We ran vdW-DF on the D1a WNi4(110) surface (thickness t = 12.0 Å) (remark: doubtful: it includes the strain energy of another functional's geometry) and found that its surface formation energy is 2.62 J/m².

When the Ga2S2Te(100) surface in I4_1md, #109 (thickness t = 10.8 Å) is calculated with DFT-PBE (remark: doubtful: the cell's symmetry or starting geometry may have kept it from a lower structure), the surface formation energy is 0.62 J/m².

When the W2Mo3(100) surface in C2/m, #12 (thickness t = 6.4 Å) is calculated with EAM (force field), the surface formation energy is 2.54 J/m².

We ran DFT-PBEsol on the (110) surface of CoAl7 in P2/m (7.2 Å film) and found that its surface formation energy is 1.02 J/m².

We ran PET-OMat-S (machine-learned potential) on the Si3C(11-20) surface in R3m, #160 (thickness t = 3.4 Å) and found that its surface formation energy is 0.73 J/m².

We ran DFT-r2SCAN on the TiTaGe2(010) surface in Amm2, #38 (thickness t = 9.0 Å) (remark: doubtful: it includes the strain energy of another functional's geometry) and found that its surface formation energy is 1.68 J/m².

When the AlBN2(010) surface in Cm, #8 (thickness t = 4.1 Å) is calculated with DFT-PBE, the surface formation energy is 1.90 J/m².

When the RuNiAl3(110) surface in I4mm, #107 (thickness t = 8.7 Å) is calculated with PET-OMat-S (machine-learned potential), the surface formation energy is 1.61 J/m².

We ran MACE-MPA-0 (machine-learned potential) on the B2 NiAl(110) surface (thickness t = 6.1 Å) and found that its surface formation energy is 1.54 J/m².

When the B1 ZrN(110) surface (thickness t = 9.6 Å) is calculated with DFT-PBEsol, the surface formation energy is 2.85 J/m².

We ran r2SCAN+rVV10 on the In(0001) surface in P6_3/mmc, #194 (thickness t = 5.5 Å) and found that its surface formation energy is 0.51 J/m². Experimentally, In (I4/mmm) has a mean surface energy of 0.674 J/m² (high temperature, near melting point).

When the chi-WCo3(0001) surface (thickness t = 6.1 Å) is calculated with EAM (force field), the surface formation energy is 1.95 J/m².

When the InN(10-10) surface (thickness t = 9.3 Å) is calculated with MACE-MPA-0 (machine-learned potential), the surface formation energy is 1.25 J/m².

When the (001) surface of ZrTiO4 in C2/m (13.0 Å film) is calculated with rigid-ion Morse (force field), the surface formation energy is 1.06 J/m².

When the CsCl-type MgLi(110) surface (thickness t = 4.8 Å) is calculated with DFT-PBEsol, the surface formation energy is 0.66 J/m².

We ran MACE-MPA-0 (machine-learned potential) on the NiTi2(111) surface in Fm-3m, #225 (thickness t = 13.5 Å) and found that its surface formation energy is 1.39 J/m².